{"formula": "α-Al2O3", "sg": "R-3c", "case": "(Ge_Al–C_O) defect complex, charge 0, C1 symmetry, atom: the defect's C, with 1 Ge and 3 Al as neighbours", "xc": "r2SCAN", "largest principal self-force constant with all other atoms frozen [eV/Å²]": 37.9, "self-force constant along the middle principal axis with the rest of the lattice frozen [eV/Å²]": 25.6, "on-site force constant along the softest direction (all other atoms fixed) [eV/Å²]": 12.1}
{"formula": "reaction MoH2Cp2* → MoHCp2* + H* on Si-terminated tetragonal MoSi2(112) precovered with 3.6 N(CH3)2 per nm²", "case": "periodic surface cell of 1.65 square nanometres", "xc": "r2SCAN+rVV10//rev-vdW-DF2", "remark": "the same calculation in rev-vdW-DF2 missed its lab check on clean surfaces' barriers; any barrier to entering the layer is left out", "transition-state energy referenced to the vapor-phase reactant [eV]": 0.04}
{"formula": "CuInP2S6-type monolayer of AgLaP2Se6", "case": "homogeneous polarization reversal with the lattice held fixed, at the saddle point", "xc": "r2SCAN+rVV10", "remark": "not checked against measurements", "Ag–Se bond length at 6-coordinated Ag [angstrom]": 2.87, "La–Se bond length at 6-coordinated La [angstrom]": 3.03}
{"formula": "Pca2_1 Hf0.5Zr0.5O2 (101) slab in vacuum (8 cation layers)", "case": "polarization along the c axis, alternating Hf/Zr layers, coverage of 3 H2O per 37 Å² on each surface", "xc": "r2SCAN+rVV10", "remark": "not checked against measurements; the bare film is only metastable; it may have no barrier to the lower form; sensitive to the arrangement of H; only metastable", "ionisation energy change ΔIE from the bare film (bulk band-edge reference, two-face average) [eV]": -0.40}
{"formula": "SiO2/Si(001) (model 3)", "case": "Si dangling bond (backed by three Si, a centre of the Pb family) with added O near the interface, distance from interface 1 into the Si: 0.9 Å", "xc": "HSE06", "remark": "one site in one model; the passivant also bonds to other atoms", "net spin polarization N↑ − N↓ in charge state +1 [μ_B]": 0.00, "nearest-neighbour distance of the O atom (O–Si), q = +1 [angstrom]": 1.631, "IAO charge of the O atom, charge state +1 [e]": -0.87}
{"formula": "amorphous Ni55W45 with one Ni atom replaced by Be", "case": "averaged over sites", "xc": "r2SCAN", "remark": "this method missed its lab check; a learned potential made the glass; only 2 sites gave a value; sites were chosen for an easy hop of the host's atom", "ΔE_a vs Ni self-diffusion, vacancy hop (barrier difference − binding) [eV]": 0.04}
{"formula": "C54 TiSi2 with Ta substituted on Si sites at the (113) twin boundary", "case": "0.72 nm² of boundary area per solute atom, cell axes in order of increasing length a, b, c", "xc": "r2SCAN", "remark": "not checked against measurements", "solute segregation energy to the energetically preferred site from a substitutional site in bulk TiSi2 (negative if bound) [eV]": -2.02}
{"formula": "MoO* dissociation to Mo* + O* on Si-precovered (14.8 nm⁻²) Si-terminated Mo3Si(110)", "case": "periodic surface cell of 1.35 square nanometres", "xc": "rev-vdW-DF2", "remark": "this method missed its lab check on clean surfaces' barriers; the layer has a lower arrangement that the search missed; the barrier may be too high, as the path starts above the reactants' lowest state; the saddle has no imaginary mode on a rigid slab; a lower path, on which other bonds change too, may exist", "transition-state destabilisation relative to the clean surface, both energies referenced to the gas (positive = less stable) [eV]": -0.51}
{"formula": "SiCH3* → CH3* + Si* step on the (101) face of Al/Cu-terminated θ-CuAl2", "xc": "rev-vdW-DF2", "remark": "not checked against measurements", "reaction energy for separately adsorbed reactants and products [eV]": 0.06}
{"formula": "amorphous gallium-zinc oxide (1:2 Ga:Zn)", "case": "H atom (neighbours Ga at 1.64 Å (which has 3 O), Zn at 1.94 Å (3 O); nearest O at 2.82 and 2.85 Å) at an O vacancy holding one H (charge +1; as H on metal; the missing O was bonded to 1 Ga and 3 Zn; nearest metals Ga at 1.8 Å, Zn at 2.0 Å, Zn at 2.3 Å, Zn at 3.1 Å and Ga at 3.4 Å)", "xc": "HSE06 on r2SCAN geometries", "remark": "such values missed their lab check, which had only other elements; a learned potential made the glass; includes a lasting rearrangement of the glass", "quadrupolar coupling C_Q(²H) [MHz]": 0.066, "η_Q": 0.25}
{"formula": "a shorted capacitor of polar (Pca21) Hf0.5Zr0.5O2 (111) between Ru(0001) electrodes", "case": "6 cation planes thick, ordered alloy, hcp Ru strained to fit the film, abrupt single-domain model, polarization counted from cubic fluorite, with Nb in place of the metal of the electrode's first plane at its top interface, polarized away from the top interface, planes counted from the interface that the polarization points away from", "xc": "r2SCAN+rVV10", "remark": "not checked against measurements", "layer-resolved out-of-plane cation–anion polar shift (cation layer 1) [angstrom]": 0.26, "layer-resolved out-of-plane cation–anion polar shift (cation layer 2) [angstrom]": 0.22, "layer-resolved out-of-plane cation–anion polar shift (cation layer 3) [angstrom]": 0.22, "layer-resolved out-of-plane cation–anion polar shift (cation layer 4) [angstrom]": 0.22, "layer-resolved out-of-plane cation–anion polar shift (cation layer 5) [angstrom]": 0.22, "layer-resolved out-of-plane cation–anion polar shift (cation layer 6) [angstrom]": 0.27}
{"formula": "hydroxyl-covered β-Ga2O3(010) slab with 5.8 terminal and 5.8 bridging OH per nm² of surface", "case": "surface O atom (bonded to H and Ga, and to Zr of the adsorbate; accepting an H bond from O; 0.5 Å below the adsorbate-free surface's top heavy atom) beside the adsorbed product of the step O-H* + ZrCp(NMe2)3 → O-Zr(C5H5)(NMe2)2* + HNMe2, areal coverage of 0.73 per square nanometer", "xc": "r2SCAN ΔSCF on r2SCAN+rVV10 geometries", "remark": "its lab check passed, but had no case like this; the product may have lower forms", "O 1s BE (vs. E_vac of the adsorbate-free surface, one-point calibration to experiment) [eV]": 536.64, "binding energy offset of the oxygen 1s photoemission peak from the substrate's own peak [eV]": 0.90, "initial-state part of BE(O 1s) − BE(substrate O 1s) [eV]": 0.23, "final-state component of the O 1s CLS (referenced to the substrate line) [eV]": 0.67}
{"formula": "oxygen vacancy (V_O) in amorphous indium gallium zinc oxide with In:Ga:Zn = 2:3:1", "case": "174-atom supercell, sample 2", "xc": "HSE06 + transition-state theory with r2SCAN prefactors", "remark": "a learned potential made the glass; not checked against measurements; corrected for the glass's own relaxation", "log10 D_0 (cm²/s), q = +2, 100–400 °C": -1.6}
{"formula": "a single Au adatom at a close-packed step of Ni(100)", "xc": "transition-state theory on r2SCAN+rVV10 with RPBE's prefactor", "remark": "this method missed its lab check on barriers", "single-path hop rate of a step-attached adatom along the step foot at 25 °C [s⁻¹]": 2.6e+07, "single-path hop rate of a step-attached adatom along the step foot at 100 °C [s⁻¹]": 2.5e+08, "single-path hop rate of a step-attached adatom along the step foot at 250 °C [s⁻¹]": 3.2e+09, "single-path hop rate of a step-attached adatom along the step foot at 400 °C [s⁻¹]": 1.3e+10}
{"formula": "a-InGaZnO4 functionalized with OH at 6.9 groups/nm²", "case": "F atom (in F4W; bonded to W) of the adsorbed product of the step O-H* + O-WF5* → (O)2WF4* + HF (earlier: WF6 binds at O-H and loses F as HF), areal coverage of 0.86 per square nanometer", "xc": "r2SCAN on r2SCAN+rVV10 geometries", "remark": "one small patch, and a learned potential made the glass; the surface is metastable, as it has a lower form; the product may have lower forms; less sure, as electrons probably drifted into a level that the hole pulls down", "q_Bader(F) with the core hole (hole charge included) [e]": 0.06, "screening electrons gained by the adsorbate with the core hole (Bader count, which overstates charge transfer)": 0.33}
{"formula": "Ti2N", "sg": "P4_2/mnm", "case": "S bound to the N vacancy, S neighboring 6 Ti, incl. N vacancy formation, μ_S from S2(g), μ_N from pure N", "xc": "r2SCAN", "remark": "not checked against measurements", "heat of solution without zero-point correction [eV]": 1.82, "ZPE-corrected solution energy [eV]": 1.88}
{"formula": "H loss from adsorbed Si3H8 to give SiH3SiH2SiH2* and H* on the Ni/Si termination of NiSi(111) after preadsorption of 1.7 CH2CHCH2/nm²", "case": "periodic surface cell of 1.16 square nanometres", "xc": "rev-vdW-DF2", "remark": "this method missed its lab check on clean surfaces' barriers; the saddle has no imaginary mode on a rigid slab; the saddle is mainly another motion than the bond's breaking; it binds differently on the clean surface", "transition-state destabilisation relative to the clean surface, both energies referenced to the gas (positive = less stable) [eV]": 0.11}
{"formula": "the gas-phase protolysis Sc(Me-amd)Cp2 + HI → Sc(Me-amd)CpI + CpH", "case": "Me-amd: N,N'-dimethylacetamidinate", "xc": "PW6B95-D3(BJ)//ωB97X-D3(BJ)", "remark": "the same calculation in ωB97M-V missed its lab check on activation energies", "enthalpy of the singlet transition state relative to the separated reactants at 298 K [kJ mol⁻¹]": 25.4}
{"formula": "Al3Sc", "sg": "Pm-3m", "case": "Sb_Sc center, chemical potentials bounded by the elemental phases or spontaneous vacancy formation, competing compounds not considered", "xc": "RPBE on r2SCAN geometries", "remark": "not checked against measurements", "heat of solution of bulk antimony at the Al-rich limit [eV]": 2.12, "heat of solution of bulk antimony at the Sc-rich limit [eV]": 3.87}
{"formula": "bare Cu(111)", "case": "surface Cu atom (bonded to H and 9 Cu; level with the adsorbate-free surface's top heavy atom; one of 2 alike) beside the adsorbed product of the step OH* → O* + H* (earlier: OH is adsorbed alone), coverage 1.14 per nm²", "xc": "r2SCAN on r2SCAN+rVV10 geometries", "remark": "the product may have lower forms", "ground-state Bader charge of Cu [e]": 0.07, "q_Bader(Cu) with the core hole (hole charge included) [e]": 0.56}
{"formula": "ZrC", "sg": "Fm-3m", "case": "vacancy-mediated Rh diffusion, substituting for Zr, as a complex with a vacant Zr site", "xc": "PBEsol on r2SCAN geometries", "remark": "not checked against measurements", "E_b(solute–vacancy), with E_b > 0 for attraction [eV]": 2.81}
{"formula": "α-quartz SiO2", "case": "(V_Si–Zr_Si) defect complex, total spin moment of 0 μB in the 0 charge state and 1 μB in the -1 charge state", "xc": "HSE06", "mass-weighted displacement ΔQ between charge states 0 and -1 [amu^½ Å]": 9.52, "max. atomic displacement, 0/-1 [angstrom]": 1.33}
{"formula": "O2* decomposition into 2 O* over O-covered, Si-terminated tetragonal WSi2(112) (12.9 O/nm² before reaction)", "case": "periodic surface cell of 1.24 square nanometres", "xc": "r2SCAN+rVV10//rev-vdW-DF2", "remark": "the same calculation in rev-vdW-DF2 missed its lab check on clean surfaces' barriers; the surface itself rearranges; the layer rearranges into a higher form than its reference, and a lower one may exist; it may split as it lands; may include a further rebuilding of the surface", "activation energy (E_a) relative to the adsorbed reactant state [eV]": 0.60}
{"formula": "zinc blende GaP", "sg": "F-43m", "case": "(Te_P–Cd_Ga) defect complex, charge 0, atom: Cd with 3 P at 2.46 Å and 1 Te at 2.78 Å, part of the defect", "xc": "HSE06 ΔSCF on r2SCAN geometries", "remark": "such values missed their lab check, which had only other elements; one k-point can split like atoms by about 0.3 eV", "Cd 3d BE shift referenced to the cadmium-on-gallium defect with charge -1 [eV]": 0.55}